MgSc2Ga (Fm-3m) was studied in GGA-PBEsol, where its volume equals 19.6 Å³/atom.

SrCa₂Te₃ (No. 164) was studied in PET-OMat-S+D3(BJ) (machine-learned potential) (remark: without LO-TO splitting), where its highest zone-center phonon frequency equals 219 cm-1.

Mo₂CuRuNi₂Ga₂ (No. 21) was studied in PET-OMat-S (machine-learned potential), where its lowest optical phonon at the zone centre (negative if imaginary) equals 71.75 cm⁻¹.

Within PBEsol+DMFT, Ta2V3Al (R-3m) is found to have a largest lasting moment of a d shell in the paramagnet of 0.246 μB, a largest instantaneous moment of a d shell of 1.874 μB and a mass enhancement of the quasiparticles of 1.216.